At the r2SCAN+rVV10 level, As<sub>2</sub>Se [#164] shows a R(450 nm) of 63 %, a R(550 nm) of 58 %, a R(633 nm) of 57 % and a R(650 nm) of 56 %.
At the DFT (r2SCAN) level, SrP<sub>2</sub> [#11] shows a ρλ along the worst axis of 75.4 ×10⁻¹⁶ Ω m².
At the r2SCAN+rVV10 level, C<sub>8</sub>H<sub>4</sub>K<sub>2</sub>O<sub>4</sub> [#14] shows a mean Bader atomic volume of potassium of 19.7 Å3, a mean Bader atomic volume of hydrogen of 6.3 Å3, a mean Bader atomic volume of carbon of 9.4 Å3 and a mean Bader atomic volume of oxygen of 17.6 Å3.
At the r2SCAN+rVV10 level, C<sub>21</sub>H<sub>14</sub>N<sub>2</sub>OS [#2] shows a formation energy from the elements of 0.00 eV atom⁻¹.
According to DFT (r2SCAN), Li<sub>2</sub>CdHfF<sub>8</sub> [#82] has a mean Bader atomic volume of lithium of 3.1 Å3, a mean Bader atomic volume of cadmium of 13.2 Å3, a mean Bader atomic volume of hafnium of 9.2 Å3 and a mean Bader atomic volume of fluorine of 13.3 Å3.
According to DFT (r2SCAN), CaGdCuSe<sub>2</sub>S [#63] has a mean net atomic charge of Ca from Bader analysis of 1.54 e, a mean net atomic charge of Gd from Bader analysis of 1.84 e, a mean net atomic charge of Cu from Bader analysis of 0.33 e, a mean net atomic charge of Se from Bader analysis of -1.21 e and a mean net atomic charge of S from Bader analysis of -1.28 e.
At the r2SCAN+U level, CuSeO4 [C2221] shows a calculated energy gap of 2.12 eV.
At the r2SCAN+rVV10 level, Y<sub>2</sub>BiS [#166] shows a mean Bader atomic volume of yttrium of 16.4 Å3, a mean Bader atomic volume of bismuth of 40.8 Å3 and a mean Bader atomic volume of sulfur of 29.2 Å3.
According to DFT (r2SCAN), V<sub>2</sub>Ni<sub>3</sub>Ru [#65] has a mean Bader atomic volume of vanadium of 9.6 Å3, a mean Bader atomic volume of nickel of 12.0 Å3 and a mean Bader atomic volume of ruthenium of 15.2 Å3.
According to DFT (r2SCAN), TaNbSi<sub>2</sub>As<sub>2</sub> [#99] has a real part ε<sub>1</sub> of the complex permittivity for 633 nm light of 19 and an imaginary relative permittivity (2nk) at 633 nm of 17.
At the hybrid DFT (HSE06) level, CaIn<sub>2</sub>SnCl<sub>6</sub> [#146] shows a calculated minimum vertical gap between the valence and conduction bands of 3.68 eV, a calculated band gap including spin-orbit coupling of 3.64 eV and a calculated direct band gap with SOC of 3.64 eV.
According to r2SCAN shifted to the HSE06 gap, ZnGaON [#29] has a static refractive index n(0) of 2.09, an electronic part of the relative permittivity (ε<sub>el</sub>) of 4.38, a n(589 nm) of 2.18, a birefringence in the long-wavelength limit of 0.030, a birefringence at 589 nm of 0.046 and an optical absorption edge at 1 μm⁻¹ (direct transitions only) of 2.70 eV.